amorphous 4:2:3 indium-gallium-zinc oxide, Ga atom (bonded to 4 O; to 5 O without the defect; 2.91 Å from the defect) at interstitial H (charge -1; as a hydroxyl; nearest metals In at 2.4 Å, In at 2.5 Å, Ga at 2.9 Å, Ga at 2.9 Å and In at 3.1 Å)
functional: r2SCAN
remark: such values missed their lab check; a learned potential made the glass; it may ionize in a larger cell; metals trap two of the electrons, and in HSE06 such forms are almost never as stable as charge +1; includes a lasting rearrangement of the glass; the sign means little, as η is near 1
gallium-71 quadrupolar coupling C_Q: 16.5 MHz
asymmetry parameter of the nuclear quadrupole interaction: 0.94

amorphous 3:1:2 indium-gallium-zinc oxide, O atom (bonded to 3 In and 1 Zn; 3.39 Å from the defect) at an O vacancy (charge 0; the missing O was bonded to 1 In, 1 Ga and 2 Zn; nearest metals Ga at 1.7 Å, Zn at 1.8 Å, Zn at 1.9 Å, In at 2.6 Å and Ga at 3.3 Å)
functional: HSE06 on r2SCAN geometries
remark: such values missed their lab check; a learned potential made the glass
C_Q (e²qQ/h) of ¹⁷O: -2.64 MHz

Cu (Fm$\bar{3}$m, no. 225), Hf impurity
functional: optB86b-vdW on r2SCAN geometries
remark: the same calculation in r2SCAN missed its lab check on differences between solutes
equilibrium E$_{a}$ for diffusion via vacancies, from the ground-state site: 1.57 eV

alpha-quartz SiO$_{2}$ (P3$_{2}$21, no. 154), Na$_\text{i}$-N$_\text{O}$, q = 0
functional: r2SCAN
Bader charge of one Si atom 3.2 Å from the defect center: 3.25 e
Bader charge of one O atom 3.3 Å from the defect center: -1.63 e
mean QTAIM charge q(O) of 2 atoms 3.4 Å from the centre of the defect: -1.64 e
Bader charge of one Si atom 3.5 Å from the defect center: 3.25 e
Bader charge of one O atom 3.8 Å from the defect center: -1.64 e

amorphous InGaZnO4, O atom (bonded to 1 In and 1 Ga; 3.37 Å from the defect) at interstitial H (charge -1; as H on metal; nearest metals Zn at 1.7 Å, Zn at 1.7 Å, Ga at 2.8 Å, Zn at 3.4 Å and Ga at 3.5 Å)
functional: r2SCAN
remark: not checked against measurements; a learned potential made the glass; usually not the lowest form at this charge; includes a lasting rearrangement of the glass; without the cell's charged background, about 0.2 eV higher per unit of positive charge; with the core hole its sign may differ
initial-state ΔBE(O 1s) vs. the O mean in the defect-free film: -0.93 eV
initial-state ΔBE(O 1s) vs. the same atom without the defect: 0.11 eV

short-circuited Rh/BaTiO$_{3}$/Rh heterostructure (tetragonal P4mm film, all layers (001)-oriented), 16 cation planes thick, ending in TiO2 below and BaO above, fcc Rh strained to fit the film, abrupt single-domain model, polarized toward the top interface, reached by spontaneous reversal from the opposite polarity, at the interface that the polarization points away from
functional: r2SCAN+rVV10
remark: not checked against measurements
out-of-plane separation Δz between the film's outermost cations and the electrode's terminating plane: 2.12 Å
buckling of the interfacial electrode plane: 0.00 Å
total Bader charge in the interface-side half of the electrode slab: 1.01 e/nm²
⟨q$_{Bader}$⟩ of the film's outermost O atoms: -1.16 e
Δz$_{max}$ of the film's O beyond its outermost cations: 0.08 Å

silicon (100) surface, initially bare with p(2×2) buckled dimers, with 10.2 × 10¹⁴ Br atoms/cm² adsorbed, reaction Br(g) → Br(surface), 1.18 nm² surface cell
functional: RPBE//r2SCAN+rVV10
remark: r2SCAN+rVV10 missed its lab check on metals; a rebuilt layer, which a real surface needn't reach
mean energy change of the reaction on going from zero to this coverage: -2.48 eV

amorphous 4:1:1 indium-gallium-zinc oxide, O atom (bonded to 3 In and 1 Zn; 2.60 Å from the defect) at interstitial H (charge -1; as H on metal; nearest metals In at 1.8 Å, In at 2.1 Å, Zn at 2.2 Å, Zn at 2.8 Å and Ga at 3.0 Å)
functional: HSE06 on r2SCAN geometries
remark: such values missed their lab check; a learned potential made the glass; the structure isn't a minimum in HSE06; usually not the lowest form at this charge
C_Q (e²qQ/h) of ¹⁷O: -3.77 MHz

free pair of neutral argon and iodine atoms, lowest-energy state found, with respect to the isolated atoms
functional: scalar-relativistic PBE0
remark: not checked against measurements
interatomic potential at 0.6 Å: 998.4 eV
interatomic potential at 0.7 Å: 601.4 eV
interatomic potential at 0.8 Å: 385.4 eV
interatomic potential at 0.9 Å: 259.0 eV
interatomic potential at 1 Å: 178.6 eV
interatomic potential at 1.1 Å: 124.4 eV

aqueous cleavage of the Si-N bond of Si(OH)3-NH2 (a cluster model of silicon nitride) by water (helped by NH4⁺), 3 additional explicit water molecules, 1 M etchant, associative mechanism
functional: B3LYP-D4/C-PCM
remark: this method missed its lab check; ωB97M-V's Si-N barriers are far below those from measured etch rates
ΔG(lower → upper point) at T = 25 °C using the barrier-determining pair from ωB97M-V: 39.7 kJ mol⁻¹

O at 7 atoms per nm² sandwiched between hcp Ru(0001) leads, sequence from the lowest layer up, close-packed atomic rows parallel to each other
functional: RPBE
remark: the same calculation in r2SCAN missed its lab check; an idealized interface; the parted faces rebuild; a lower structure may exist
minimum work of separation: 2.53 J m-2

HfO$_{2}$-covered Ge(001), Hf atom (bonded to 7 O at 2.03 to 2.20 Å; 5.4 Å into the amorphous HfO2 from the interface) in a stack
functional: r2SCAN ΔSCF on HSE06 geometries
remark: atoms' shifts narrowly missed their lab check; one small model of the interface; the frozen core made Hf's shifts 21% too large in test molecules
hafnium 4f binding energy minus its average over the interior of the amorphous HfO$_{2}$ layer: -0.33 eV

OH-terminated monoclinic HfO$_{2}$(001) (7.6 bridging OH nm⁻²), band of the bend of OH bonded to two Hf (the highest in wavenumber of 3 such; 3 modes per cell) at the reacting site before the step O-H* + HfCl4 → O-HfCl3* + HCl, cell area 1.1 nm²
functional: r2SCAN+rVV10
remark: not checked against measurements
I$_{IR}$ per cell (E ⊥ surface): 3.0 km/mol

NiSi (Pnma), randomly placed interstitial H atoms, 3.1 per 100 lattice sites
functional: PBEsol
typical d$_{NN}$(H–H): 4.05 Å
typical distance d(H–Ni) to the closest Ni atom: 1.66 Å
typical distance d(H–Si) to the closest Si atom: 1.94 Å
typical d$_{NN}$(Ni–Ni): 2.64 Å
typical distance d(Ni–Si) to the closest Si atom: 2.27 Å
typical d$_{NN}$(Si–Si): 2.65 Å

the reaction CH3CN* + O* → CH2CN* + OH* on Mo(110)
functional: RPBE//rev-vdW-DF2
reaction barrier referenced to the separately adsorbed reactants: 2.01 eV

intermediate in the gas-phase ligand-exchange reaction CoCl$_{2}$ + BH$_{3}$ → CoHCl + BH$_{2}$Cl, quartet, with both the old and the new bonds
functional: ωB97X-D3(BJ)
entropy relative to the separated reactants at 298 K and 1 bar: -128.1 J/(mol K)
r_Co–B (extra reactant–reactant bond): 2.05 Å
order of the additional cobalt-boron bond between the two reacting species from Mayer analysis: 0.43
r_Co–H (extra reactant–reactant bond): 1.85 Å
order of the additional cobalt-hydrogen bond between the two reacting species from Mayer analysis: 0.27
net Hirshfeld charge on the first reactant moiety: 0.10 e

gas-phase dissociative electron attachment e⁻ + ZrCl3(OiPr) → ZrCl2(OiPr)⁻ + Cl
functional: PBE0-D3(BJ)//ωB97X-D3(BJ)
remark: not checked against measurements
thermochemical onset at 0 K: 4.20 eV

clean (0001) face of α-phase Al$_{2}$O$_{3}$, band of the antisymmetric Al-O stretch of O bonded to three Al and Hf (mixed with the skeletal bend at Al bonded to six O; one mode per cell) at the reacting site after the step HfCl4 → HfCl3* + Cl*, cell area 1.4 nm²
functional: PBEsol
remark: such values missed their lab check in r2SCAN+rVV10; the product may have lower forms
harmonic wavenumber: 778 cm^-1

the aqueous equilibrium [ZrF(OH)(H2O)6]²⁺ + HF ⇌ [ZrF2(H2O)6]²⁺ + H2O
functional: DLPNO-CCSD(T)/CBS//B3LYP-D4 plus ωB97M-V/SMD solvation with no outer waters
remark: not checked against measurements, and ωB97M-V/SMD's mean absolute error on binding constants is 8.1 log units
log K$_{eq}$ at 25 °C: 9.1

amorphous 5:1:6 indium-gallium-zinc oxide, In atom (with a share of the trapped electrons; neighbours O at 2.07, 2.13, 2.18 and 2.28 Å; nearest metal Ga at 2.70 Å; 1.83 Å from the defect) at an O vacancy (charge 0; the missing O was bonded to 2 In, 1 Ga and 1 Zn; nearest metals Ga at 1.6 Å, In at 1.8 Å, Zn at 2.3 Å, In at 2.7 Å and In at 3.5 Å)
functional: HSE06 ΔSCF on r2SCAN geometries
remark: not checked against measurements; a learned potential made the glass
In 3d chemical shift in binding energy, referenced to the average of all In sites in the defect-free film: -0.34 eV

W(110) (clean surface), dichlorobis(cyclopentadienyl)hafnium adsorbed on a full inhibitor layer of (dimethylamino)trimethylsilane (bound by SiMe3(NMe2) → SiC5H14N* + ½ H2; 2.0 per nm²), 1.48 nm² supercell
functional: rev-vdW-DF2//r2SCAN+rVV10
remark: not checked against measurements
E$_{ads}$ of the molecule (negative = bound): -0.50 eV

gaseous AlH2(OEt), name: ethoxodihydridoaluminium
functional: binary-encounter-Bethe (BEB) theory on Hartree-Fock orbitals with an ωB97M-V threshold
remark: not checked against measurements
peak value of the total electron ionisation cross-section Q$_{ion}$: 10.4 Å²
E(σ$_{max}$) for electron-impact ionization: 74 eV

TiSi$_{2}$ (Cmcm, no. 63), shear displacement by [001] across the (010) plane, interplanar spacing 1.58 Å at the slip plane, lattice parameters a < c < b
functional: LDA on r2SCAN geometries
remark: not checked against measurements
unstable stacking fault energy γ$_{usf}$ with relaxation only normal to the slip plane: 2583 mJ/m²

a-In$_{2}$O$_{3}$, 12 O atoms (those within 4 Å of the defect) at interstitial H (charge -1; as H on metal; nearest metals In at 2.0 Å, In at 2.0 Å, In at 2.6 Å, In at 2.8 Å and In at 3.4 Å)
functional: r2SCAN
remark: not checked against measurements; a learned potential made the glass; usually not the lowest form at this charge; without the cell's charged background, about 0.2 eV higher per unit of positive charge
average defect-induced change in the initial-state O 1s binding energy of the same atoms: -0.04 eV